Calculated properties

rhombohedral ZnCN2 (zinc carbodiimide) in No. 166 was studied in DFT (r2SCAN), where its density equals 4.13 g/cm³, its energy above competing phases equals 52 meV/atom and its cohesive energy equals 4.76 eV/atom.